compound & space group & case & method & remark & WF [eV] \\
\hline
MgAl2 & Cmmm & (010) surface, 18.9 Å film & r2SCAN & - & 3.84 \\
SnHfZr$_2$Te$_8$ & P2/m & freestanding sheet, 1 layer & PBE+D3(BJ) & - & 5.08 \\
NiPd$_3$ & C2/c & (001)-oriented surface, 4.4 Å film & vdW-DF-cx & - & 5.27 \\
Hf2TiN3 & C2/m & (100) surface, 19.9 Å film & vdW-DF-cx & - & 2.43 \\
Al$_2$RuN$_3$ & Pmmn & (010)-oriented surface, 6.2 Å film & PBE & - & 3.91 \\
Bi$_2$Sb$_2$SeS$_3$Te$_2$ & - & neutral S-on-Sb antisite (S$_{\mathrm{Sb}}$) (3-fold site) in a sheet, 20-atom cell & WC & doubtful & 5.49 \\
Ca2CuO2Br2 & - & sheet & PW91 & - & 5.52 \\
BaSi (barium monosilicide) & - & (100) slab, about 7 Å thick, with Ca for the outermost Ba & PBEsol & - & 3.51 \\